With RPBE//r2SCAN+rVV10, we obtain for the reaction Zr* + 4 F* + HCl(g) → Zr vacancy + ZrF3Cl(g) + HF(g) at a top Zr atom (originally bonded to 6 F; already out on the surface, 6.4 Å from its lattice site) on fluorinated (1̄11) facet of m-ZrO₂ carrying 18.0 F per square nanometre (with surface reconstruction, 1.33 nm² surface cell) (remark: r2SCAN+rVV10 missed its lab check on which materials etch; the surface has many rebuilt forms, and lower ones may exist; the surface is metastable, as it has a lower form) an overall reaction energy per atom removed of 1.13 eV.
Calculations on the reaction Sc* + 3 F* + 2 pyridine(g) → Sc vacancy + ScF3(py)2(g) (py = pyridine) at a top Sc atom (originally bonded to 6 F) on sixfold-coordinated site on ScF₃(100) (surface unit cell of 1.62 nm²) with rev-vdW-DF2//r2SCAN+rVV10 (remark: not checked against measurements; includes a rearrangement of the surface; the vacancy's form may be peculiar to r2SCAN+rVV10) yield an overall reaction energy per atom removed of 1.84 eV.
With rev-vdW-DF2//r2SCAN+rVV10, we obtain for the reaction Sn* + 4 F* + 3 CF3COOH(g) → Sn vacancy + SnF(CF3COO)3(g) + 3 HF(g) at a top Sn atom (originally bonded to 6 F) on SnF₄ (001) surface (surface unit cell of 1.65 nm²) (remark: r2SCAN+rVV10 missed its lab check on which materials etch) an overall reaction energy per atom removed of 3.05 eV.
With ωB97M-V//r2SCAN+rVV10, we obtain for the reaction Hf* + 4 F* + 2 SiH4(g) → Hf vacancy + HfH2F2(g) + 2 SiH3F(g) at a top Hf atom (originally bonded to 6 F) on HfF4(-111) (1.78 nm² cell) (remark: r2SCAN+rVV10 missed its lab check on which materials etch) an overall reaction energy per atom removed of 4.94 eV.